Computed values

According to DFT-r2SCAN, Th4Zr3MoSb4 [C2/m] has a calculated bandgap of 0.0 eV.

At the r2SCAN+rVV10 level, Bi2PdHfO6 [Pmna] shows a calculated bandgap of 0.9 eV.

According to DFT-HSE06, Tl2Se [P63/mmc] has a calculated bandgap of 0.0 eV.

At the DFT-HSE06 level, Cd3IrO6 [P2/c] shows a calculated bandgap of 1.6 eV.